Calculated properties

A Zn atom (bonded to 4 O; 1.86 Å from the defect) at an O vacancy (charge 0; the missing O was bonded to 1 In and 2 Zn; nearest metals Zn at 1.6 Å, In at 1.6 Å, Zn at 1.9 Å, Ga at 3.4 Å and Ga at 3.6 Å) in amorphous mixed oxide of indium, gallium and zinc in the atomic proportions 1:2:1 was studied in r²SCAN (remark: not checked against measurements; a learned potential made the glass; with the core hole its sign may differ), where its Zn 1s XPS binding energy shift (initial-state approximation) referenced to the mean of all Zn sites in the defect-free film equals 0.49 eV and its initial-state Zn 1s core-level binding energy shift relative to the same atom in the defect-free structure equals 0.57 eV.